First-principles data

* Cs2NaAlH6 (Fm-3m): DFT (r2SCAN) volume 16 Å³/atom
* LiNb2B6 (P6/mmm): DFT (r2SCAN) bare intraband plasma frequency ħω_p 4.84 eV, smallest eigenvalue of the unscreened plasma frequency tensor 3.98 eV, lowest plasmon energy 22.97 eV, fraction of incident sunlight absorbed by an opaque specimen 43 %, T_vis of a 10 nm film 23 %, width of the photon-energy range with hyperbolic dispersion 0.00 eV
* KCu2HfBr8 (P-1): hybrid DFT (HSE06) calculated direct band gap 0.95 eV, calculated band gap including spin-orbit coupling 0.93 eV
* Na3GeTe3 (P2_1/c): r²SCAN+rVV10 ΔE_f -0.8 eV per atom
* Li4Cu3Cr3Te2O16 (P1): r²SCAN+U volume 10 Å³/atom
* C12H12CuN4O4 (C2/c): r²SCAN+rVV10 K_0 17 GPa
* AgSeBr4 (C2/c): r²SCAN+rVV10 ΔE_f -0.2 eV per atom
* RbPbNpCl6 (P-31c): r²SCAN+U local magnetic moment on Np 3.71 Bohr magnetons
* Fe2ZnAl3 (P4/mmm): DFT (r2SCAN) ΔE_f -0.1 eV per atom
* BaSrZn2F8 (I-4): DFT (r2SCAN) m_h (∥ ab) 7.7 m_0, hole eff. mass (c direction) 4.0 m_0
* NH3BH3 (Cmc2_1): r²SCAN+rVV10 shifted to the HSE06 gap real part of the refractive index for E ∥ a at 589 nm 1.57, b-axis refractive index at 589 nm 1.56, c-axis refractive index at 589 nm 1.55
* TaFe4Pt (F-43m): r²SCAN + SOC spin magnetisation 1.37 T
* LaCeMn2Sb2O2 (P4mm): DFT (r2SCAN) conduction-band effective mass 2.60 m_0
* K2Tm(CO3)(PO4) (P2_1/m): hybrid DFT (HSE06) (remark: 4f levels left out) calculated direct band gap 6.36 eV
* Sc3AuN (Pm-3m): DFT (r2SCAN) ε″ (interband, 0.5 eV) 47, ε″ (interband, 0.75 eV) 17, ε″ (interband, 1 eV) 13, ε″ (interband, 1.25 eV) 12, ε″ (interband, 1.5 eV) 11, ε″ (interband, 2 eV) 14
* Mg2InSbO6 (R3): r²SCAN shifted to the HSE06 gap refractive index in the long-wavelength limit 1.87, high-frequency dielectric constant ε_∞ 3.49, refractive index at 589 nm 1.90, static electronic birefringence 0.022, optical anisotropy Δn (589 nm) 0.022, Abbe no. 36
* CaHg3Cl8 (Cm): r²SCAN+rVV10 ΔE_f -1.3 eV per atom
* YZr3F15 (C2/c): DFT (r2SCAN) ΔE_f -4.1 eV per atom
* CuMgScSe3 (P2_1/m): r²SCAN shifted to the HSE06 gap calculated absorption onset energy minus bandgap 0.89 eV, optical absorption edge at 10 μm⁻¹ (direct transitions only) 2.80 eV, direct absorption coefficient at 589 nm 0.61 per μm, theoretical maximum power conversion efficiency of a 0.5 μm thick solar cell from direct absorption 11.7 %
* KMnAs (P4/nmm): r²SCAN + SOC magneto-crystalline anisotropy energy density K_MCA 0.50 MJ/m³, magnetocrystalline energy 0.23 meV per magnetic atom
* CaPdSn2 (P21/m): DFT (r2SCAN) perceptual lightness L* 75, CIELAB a* 0.00, b* (CIELAB color) 1, chroma (C*_ab) 1
* CaY2F8 (C2/m): hybrid DFT (HSE06) calculated electronic band gap 9.3 eV
* La21Fe8C12Sb7 (Fm-3m): DFT (r2SCAN) (remark: metallic, and in good metals electrons carry most of the heat) Pugh's ductility index (B/G) 1.89, v_l 4.02 km s⁻¹, transverse sound velocity 2.24 km s⁻¹, average elastic wave velocity v_m 2.49 km s⁻¹, T_D 259 K, minimum lattice thermal conductivity κ_min 0.58 W/m-K
* CaCeCu2Si2 (P-3m1): DFT (r2SCAN) shortest Cu–Si bond length 2.40 Å, shortest Ce–Si bond length 3.02 Å, shortest Ca–Cu bond length 3.11 Å